SevenNet-0 (machine-learned potential) gives Pd4AuSn [C2/m] (-1.5% uniaxial strain along [001]) an energy relative to the unstrained cell of 0.629 meV/atom and a uniaxial stress, positive in tension of -0.875 GPa.